Calculated properties

## aluminium [Fm-3m, #225], B_i–V_Al center
DFT-PBEsol results
remark: not checked against measurements
formation energy relative to the most stable B site: 0.80 eV

## glassy Ga2O3, O atom (bonded to 3 Ga at 1.84 to 1.94 Å) (the highest in coupling of 3 such), defect-free, melt-quenched sample 5
HSE06 on r²SCAN geometries results
remark: such values missed their lab check; a learned potential made the glass
electric quadrupole coupling constant C_Q of the O-17 nucleus: 4.58 MHz

## glassy In2O3, O atom (bonded to 4 In at 2.20 to 2.31 Å), defect-free, melt-quenched sample 6
HSE06 on r²SCAN geometries results
remark: such values missed their lab check; a learned potential made the glass
electric quadrupole coupling constant C_Q of the O-17 nucleus: 1.99 MHz

## interstitial H in non-crystalline In-Zn oxide of metal ratio In:Zn = 1:2, 156-atom supercell, sample 7
hybrid DFT (HSE06) results
remark: a learned potential made the glass; the activation energy is too high, to judge by measurements; corrected for the glass's own relaxation
percolation barrier for migration, referenced to the deepest site, charge +1: 1.00 eV

## single F atom inserted into amorphous W64B20N16, averaged over supercells, most stable site in each
DFT (r2SCAN) results
remark: a most stable site has a host atom moved to another place, and a lower one may have been missed; a learned potential made the glass
d_min(F–host): 2.10 Å
number of nearest neighbors of F: 3

## ClF3 adsorbed on the hydroxylated bixbyite Y2O3 (111) surface (3.1 bridging OH nm⁻²), molecularly adsorbed at 0.52 per nm²
RPBE-D3//r²SCAN+rVV10 results
remark: not checked against measurements; at best metastable, as a reacted form is lower in r2SCAN+rVV10
E_ad (negative values indicate attraction to the surface): -1.97 eV

## GaP (F-43m) with S on 3.12% of the P sites (7.7×10²⁰ cm⁻³), periodic array of neutral dopants, at the undoped r2SCAN lattice
DFT (r2SCAN) results
remark: not checked against measurements
(E_F − E_CBM)_SOC − (E_F − E_CBM)_noSOC for the rigid-band pristine host with the same number of electrons: 0.000 eV

## InGaZnO4 [P2/m], Rh on Ga's site, Ga and Zn ordered in rows, charge 0, spin 1, about Cs symmetry, nucleus: In with 6 O at 2.16 to 2.24 Å, 3.67 Å from the atom with the most spin
r²SCAN on HSE06 geometries results
remark: the isotropic part lacks core polarization
Fermi contact hyperfine parameter a of ¹¹⁵In: 3.56 MHz
anisotropic ¹¹⁵In hyperfine interaction constant b (A∥ = a + 2b): 0.50 MHz

## α-cristobalite SiO2(101) surface with 4.9 single silanol groups per nm², band of the bend of OH bonded to Si (mixed with the Si-O stretch of OH bonded to Si; motion of the slab's own bonds; one mode per cell) at the reacting site before the step O-H* + Hf(MeCp)2Me(OMe) → O-Hf(MeCp)2(OMe)* + CH4, 1.6 nm² supercell
r²SCAN+rVV10 results
remark: such values missed their lab check in r2SCAN+rVV10
harmonic normal-mode frequency: 983 cm-1

## α-Al2O3 [R-3c], Pt on Al's site, charge -2, spin 1/2, about C1 symmetry, nucleus: O with 3 Al at 1.78 to 1.88 Å, 2.54 Å from the atom with the most spin
DD-PBE0 on HSE06 geometries results
remark: this charge is never the stable one
¹⁷O Fermi contact term: -31.4 MHz
¹⁷O dipolar hyperfine coupling T (A∥ = a_iso + 2T): -7.11 MHz
oxygen-17 quadrupole coupling constant (QCC): 2.68 MHz
∫(ρ↑ − ρ↓) dV over the atom's Voronoi cell: 0.045 electrons

## β-Si3N4(0001) surface with 6.0 NH2/nm² and 6.0 NH/nm², reaction B-N-H* + AlMe3 → B-N-AlMe2* + CH4 (next cycle's ligand exchange; following N-H* + BCl3 → N-BCl2* + HCl and then N-BCl2* + NH3 → N-BCl(NH2)* + HCl and then N-BCl(NH2)* + NH3 → N-B(NH2)2* + HCl; the grafted B is bonded to one NH of the surface), 1.50 nm² surface cell
HSE06-D3(BJ)//r²SCAN+rVV10 results
remark: not checked against measurements
E_ads before reaction (negative = bound): -1.47 eV
ΔE from infinitely separated reactants to infinitely separated products: -1.94 eV
final-state energy with the by-product desorbed, referenced to the isolated reactants (best site found): -2.06 eV
net energy change for adsorption plus surface reaction, starting from separated reactants and excluding product desorption: -2.05 eV
volatile by-product desorption energy: 0.11 eV

## clean NiSi(010) surface (indexed in Pnma with b as the shortest axis), O atom (bonded to C and Ti, and to Si of the surface; one of 3 alike) of intact adsorbed Ti(OMe)4, surface coverage 0.89 nm⁻²
RPBE ΔSCF on r²SCAN+rVV10 geometries results
remark: not checked against measurements; the thin slab distorts; the surface is metastable, as it has a lower form; partly dissociated, with a bond stretched by over 18%
core-level O 1s binding-energy shift (relative to O bonded to C and Ti in gaseous Ti(OMe)4, after adding the adsorbate-free surface's work function): 0.47 eV

## monoclinic HfO2 [P21/c], Ca on Hf's site next to interstitial H, net spin 1 μB at charge -2 and 0 μB at charge -3, in a metastable form at charge -2
DFT (r2SCAN) results
remark: one charge is never the lowest (negative U); the pair isn't bound at some charges; the host also self-traps holes; such values missed their lab check
PL band width W(0 K) for hole capture by the -3 state: 0.49 eV

## NiSi2 [Fm-3m], Ir migration by the vacancy mechanism, on Ni's site, paired with a vacancy of Ni
DFT (r2SCAN) results
Bader charge of Ir in the lowest-energy configuration: -2.37 e
local magnetic moment on Ir in the most stable configuration: 0 μ_B
relaxation volume in the lowest-energy state: 0.1 Å3
shortest Ir–Si interatomic distance in the most stable configuration: 2.42 Å

## SiO2 on Si(001), O atom (bonded to 1 H at 1.00 Å and 1 Si at 1.59 Å with an angle of 117°; 3.3 Å from the defect's centre; 4.0 Å into the amorphous SiO2 from the interface) at a Si dangling bond (backed by three O) with added S (charge -1; 2.9 Å into the amorphous SiO2 from the interface) in a stack
HSE06 ΔSCF results
remark: atoms' shifts narrowly missed their lab check; one small model of the interface
ΔBE (O 1s, same atom, with defect minus without): -1.69 eV

## Mo [Im-3m], C-P pair (interstitial C and P on Mo's site), 108-site supercell, 3.54 Å apart, sharing 2 host neighbours, C beside 6 Mo
DFT (r2SCAN) results
displacement of P from the ideal lattice site: 0.07 Å